{"compound": "cubic indium digermanate (In₂Ge₂O₇)", "space_group": "Fd3̄m", "system": "+1% equibiaxial strain in (110), other strain components zero", "method": "GLLB-SC", "theoretical band gap [eV]": 3.12, "observed": "unstrained In2Ge2O7 (C2/m): band gap = 4.43 eV"}
{"compound": "Nb4P2O", "space_group": "P-6m2", "system": "at 4 GPa", "method": "DFT (PBEsol)", "theoretical band gap [eV]": 0.00}
{"compound": "Ag2O3", "space_group": "Fdd2", "system": "+1.6% uniaxial strain along [001]", "method": "HSE06@PBE", "theoretical band gap [eV]": 1.69}
{"compound": "rutile hafnium dioxide", "system": "initial structure: rutile", "method": "HSE06@PBE", "theoretical band gap [eV]": 5.82, "observed": "HfO2 (phase not stated): band gap = 5.6 eV"}
{"compound": "tetragonal lithium gallium oxide (LiGaO₂)", "space_group": "P4₁2₁2", "system": "with the lattice vectors of LiAlO₂", "method": "HSE06@PBE", "theoretical band gap [eV]": 5.26, "observed": "unstrained LiGaO2 (orthorhombic, Pna21): band gap = 5.6 eV"}
{"compound": "tetragonal Bi₂RuVO₆ (bismuth ruthenium vanadium oxide)", "space_group": "P4/mmm", "system": "at 12 GPa", "method": "vdW-DF-C09", "theoretical band gap [eV]": 0.00}
{"compound": "trigonal HfCrTiN₃ (hafnium chromium titanium nitride)", "space_group": "P3m1", "method": "DFT (PBE)", "remark": "not the ground state", "theoretical band gap [eV]": 0.00}
{"compound": "trigonal Li₂ThN₂ (lithium thorium nitride)", "space_group": "P3̄", "system": "at 9 GPa", "method": "HSEsol", "theoretical band gap [eV]": 3.15}